Calculations on aqueous [Ge(C2H2O3)(OH)4]²⁻ (octahedral, singlet, ligand bound by 1 alcohol O and 1 carboxyl O; ligand, in any protonation state: glycolate) with B3LYP-D4/C-PCM with no outer waters yield an oxygen–hydrogen bond length for the most positive hydrogen of 0.968 Å, a vibrational ZPE of 255.7 kJ mol⁻¹ and a number of atoms directly bonded to the germanium atom of 6. With B3LYP-D4/C-PCM with no outer waters, we obtain for [Zr(C6H8N3O2)(OH)3](aq) (distorted octahedral, singlet, ligand bound by 1 amine N, 1 carboxyl O and 1 ring N, protonated at ring N; ligand, in any protonation state: L-histidinate) an oxygen–hydrogen bond length for the most positive hydrogen of 0.966 Å, a vibrational ZPE of 491.2 kJ mol⁻¹ and a number of atoms directly bonded to the zirconium atom of 6. Calculations on the aqueous species Zr(C2H4NO2)(OH)(H2O)4²⁺ (pentagonal bipyramidal, singlet, ligand bound by 1 O on N and 1 carbonyl O, protonated at amide N; ligand, in any protonation state: acetohydroxamate) with B3LYP-D4/C-PCM with no outer waters yield an oxygen–hydrogen bond length for the most positive hydrogen of 0.972 Å, a vibrational ZPE of 467.4 kJ mol⁻¹ and a number of atoms directly bonded to the zirconium atom of 7. With B3LYP-D4/C-PCM with no outer waters, we obtain for aqueous [La(C6H6O7)(H2O)7]⁺ (capped square antiprismatic, singlet, ligand bound by 2 carboxyl O, protonated at alcohol O and carboxyl O; ligand, in any protonation state: citrate) an oxygen–hydrogen bond length for the most positive hydrogen of 0.970 Å, a vibrational ZPE of 783.0 kJ mol⁻¹ and a number of atoms directly bonded to the lanthanum atom of 9. Calculations on [MoO(C2H4NO2)(OH)2(H2O)](aq) (distorted octahedral, doublet, ligand bound by 1 amine N and 1 carboxyl O; ligand, in any protonation state: glycinate) with B3LYP-D4/C-PCM with no outer waters yield an oxygen–hydrogen bond length for the most positive hydrogen of 0.973 Å, a vibrational ZPE of 329.6 kJ mol⁻¹ and a number of atoms directly bonded to the molybdenum atom of 6. With B3LYP-D4/C-PCM with no outer waters, we obtain for the aqueous species Rh(C6H5N3)(OH)(H2O)4²⁺ (octahedral, singlet, ligand bound by 1 ring N, protonated at ring N; ligand, in any protonation state: benzotriazole) an oxygen–hydrogen bond length for the most positive hydrogen of 0.975 Å, a vibrational ZPE of 595.8 kJ mol⁻¹ and a number of atoms directly bonded to the rhodium atom of 6. Calculations on the [VOF2(OH)2]²⁻ anion in water (distorted trigonal bipyramidal, doublet) with B3LYP-D4/C-PCM with no outer waters yield an oxygen–hydrogen bond length for the most positive hydrogen of 0.969 Å, a vibrational ZPE of 86.3 kJ mol⁻¹ and a number of atoms directly bonded to the vanadium atom of 5. Calculations on the aqueous species Ce(C2H7O7P2)(H2O)6²⁺ (square antiprismatic, doublet, ligand bound by 2 phosphoryl O, protonated at alcohol O and phosphoryl O ×3; ligand, in any protonation state: 1-hydroxyethane-1,1-diphosphonate) with B3LYP-D4/C-PCM with no outer waters yield an oxygen–hydrogen bond length for the most positive hydrogen of 0.974 Å, a vibrational ZPE of 686.6 kJ mol⁻¹ and a number of atoms directly bonded to the cerium atom of 8. Calculations on aqueous [PbBr(H2O)4]⁺ (roughly square pyramidal, singlet) with B3LYP-D4/C-PCM with no outer waters yield an oxygen–hydrogen bond length for the most positive hydrogen of 0.972 Å, a vibrational ZPE of 246.8 kJ mol⁻¹ and a number of atoms directly bonded to the lead atom of 5. With B3LYP-D4/C-PCM with no outer waters, we obtain for [Sb(H3SiO4)2(OH)(H2O)](aq) (seesaw, singlet, ligand bound by 2 O, protonated at O ×6; ligand, in any protonation state: silicate) an oxygen–hydrogen bond length for the most positive hydrogen of 0.969 Å, a vibrational ZPE of 350.8 kJ mol⁻¹ and a number of atoms directly bonded to the antimony atom of 4. With B3LYP-D4/C-PCM with no outer waters, we obtain for the [TaO(C6H4O2)(OH)3]²⁻ anion in water (octahedral, singlet, ligand bound by 2 phenolic O; ligand, in any protonation state: catecholate) an oxygen–hydrogen bond length for the most positive hydrogen of 0.968 Å, a vibrational ZPE of 332.2 kJ mol⁻¹ and a number of atoms directly bonded to the tantalum atom of 6. Calculations on aqueous [Ba(C5H7O2)(H2O)7]⁺ (distorted capped square antiprismatic, singlet, ligand bound by 2 carbonyl O; ligand, in any protonation state: acetylacetonate) with B3LYP-D4/C-PCM with no outer waters yield an oxygen–hydrogen bond length for the most positive hydrogen of 0.970 Å, a vibrational ZPE of 718.2 kJ mol⁻¹ and a number of atoms directly bonded to the barium atom of 9. Calculations on [Zr(P2O7)(H2O)6](aq) (square antiprismatic, singlet, ligand bound by 2 phosphoryl O; ligand, in any protonation state: pyrophosphate) with B3LYP-D4/C-PCM with no outer waters yield an oxygen–hydrogen bond length for the most positive hydrogen of 0.971 Å, a vibrational ZPE of 475.9 kJ mol⁻¹ and a number of atoms directly bonded to the zirconium atom of 8. With B3LYP-D4/C-PCM with no outer waters, we obtain for the aqueous [Ti(C2O4)2(OH)(H2O)]⁻ ion (distorted octahedral, singlet, ligand bound by 4 carboxyl O; ligand, in any protonation state: oxalate) an oxygen–hydrogen bond length for the most positive hydrogen of 0.972 Å, a vibrational ZPE of 238.5 kJ mol⁻¹ and a number of atoms directly bonded to the titanium atom of 6. Calculations on the aqueous [Rh(SO4)(H2O)5]⁺ ion (octahedral, singlet, ligand bound by 1 sulfuryl O; ligand, in any protonation state: sulfate) with B3LYP-D4/C-PCM with no outer waters yield an oxygen–hydrogen bond length for the most positive hydrogen of 0.975 Å, a vibrational ZPE of 388.3 kJ mol⁻¹ and a number of atoms directly bonded to the rhodium atom of 6. Calculations on aqueous [Ba(C6H4O2)(H2O)6] (distorted dodecahedral, singlet, ligand bound by 2 phenolic O; ligand, in any protonation state: catecholate) with B3LYP-D4/C-PCM with no outer waters yield an oxygen–hydrogen bond length for the most positive hydrogen of 0.970 Å, a vibrational ZPE of 588.4 kJ mol⁻¹ and a number of atoms directly bonded to the barium atom of 8. Calculations on [Ca(C6H6O7)(H2O)5](aq) (dodecahedral, singlet, ligand bound by 1 alcohol OH and 2 carboxyl O, protonated at carboxyl O and coordinated alcohol O; ligand, in any protonation state: citrate) with B3LYP-D4/C-PCM with no outer waters yield an oxygen–hydrogen bond length for the most positive hydrogen of 0.969 Å, a vibrational ZPE of 648.6 kJ mol⁻¹ and a number of atoms directly bonded to the calcium atom of 8. With B3LYP-D4/C-PCM with no outer waters, we obtain for aqueous [Y(C6H4O2)2(H2O)4]⁻ (square antiprismatic, singlet, ligand bound by 4 phenolic O; ligand, in any protonation state: catecholate) an oxygen–hydrogen bond length for the most positive hydrogen of 0.970 Å, a vibrational ZPE of 703.2 kJ mol⁻¹ and a number of atoms directly bonded to the yttrium atom of 8. With B3LYP-D4/C-PCM with no outer waters, we obtain for the aqueous species Ce(C9H6NO)(H2O)6²⁺ (square antiprismatic, doublet, ligand bound by 1 phenolic O and 1 ring N; ligand, in any protonation state: 8-hydroxyquinolinate) an oxygen–hydrogen bond length for the most positive hydrogen of 0.970 Å, a vibrational ZPE of 709.9 kJ mol⁻¹ and a number of atoms directly bonded to the cerium atom of 8. With B3LYP-D4/C-PCM with no outer waters, we obtain for aqueous [WO2(H2SiO4)(H3SiO4)(OH)(H2O)]²⁻ (distorted octahedral, singlet, ligand bound by 2 O, protonated at O ×5; ligand, in any protonation state: silicate) an oxygen–hydrogen bond length for the most positive hydrogen of 0.969 Å, a vibrational ZPE of 338.0 kJ mol⁻¹ and a number of atoms directly bonded to the tungsten atom of 6.